Calculated properties

the reaction Sc(Me-amd)Cp2* → Sc(Me-amd)(Cp)* + (Cp)* on Al/Sc-terminated Al3Sc(111) precovered with 2.5 CH3CH(CH2)CH3 per nm², 2.03 nm² cell, Me-amd: N,N'-dimethylacetamidinate by r2SCAN+rVV10//rev-vdW-DF2 (remark: the same calculation in rev-vdW-DF2 missed its lab check on clean surfaces' barriers; the barrier may be far too high, as the path may not begin at the reactant's lowest pose; the barrier may be far too high, as the top wasn't joined to the reactant; no saddle, as the path falls straight to the products) → energy of the highest point on the proposed path relative to the adsorbed reactant 1.41 eV
monoclinic HfO2 (space group P21/c), N on O's site next to Nb on Hf's site, charge -1, spin 1/2, on the O site with 4 Hf at a mean 2.20 Å, about C1 symmetry, nucleus: O with 3 Hf at 2.13 to 2.25 Å and 1 Nb at 2.17 Å, 2.17 Å from the atom with the most spin by PBEsol on HSE06 geometries → ¹⁷O isotropic hyperfine coupling constant 0.88 MHz, axial component of the ¹⁷O hyperfine tensor, (A∥ − A_iso)/2 -2.45 MHz, integrated spin magnetization in the atom's Voronoi volume 0.023 electrons
reaction Ru(C2H5)Cp(CO)2* → RuCp(CO)2* + C2H5* on Ru(10-15) precovered with 4.1 C2H5 per nm², 1.69 nm² cell by harmonic transition-state theory on RPBE//rev-vdW-DF2 (remark: may be too fast, as any rise to the separated fragments isn't counted; the reactant is unbound in this method, so this means little) → decadic logarithm of the forward rate coefficient in s⁻¹ at 200 °C 5.8, decadic logarithm of the forward rate coefficient in s⁻¹ at 300 °C 7.2, decadic logarithm of the forward rate coefficient in s⁻¹ at 400 °C 8.1
Ar at the Σ3 (111)[1-10] symmetric tilt grain boundary in fcc Cu, one solute atom per 0.66 nm² by DFT (r2SCAN) (remark: only its sign was checked against measurements) → Rice-Wang ΔW_sep per solute, most favorable free-surface site on either side of the fracture (< 0 embrittling) -6.08 eV, ΔW_sep per unit area with the solute on its preferred fracture surface, at the most stable site -1.47 J/m^2